{"formula": "monoclinic HfO2", "sg": "P21/c", "case": "C on O's site, on the O site with 3 Hf neighbours at a mean 2.08 Å, net spin 0 μB at charge +4 and 1 μB at charge +3, in a metastable form at charge +3", "xc": "hybrid DFT (HSE06)", "remark": "it has rearranged away from the named sites; such values missed their lab check", "emission width at 0 K (electron capture at charge +4) [eV]": 0.48}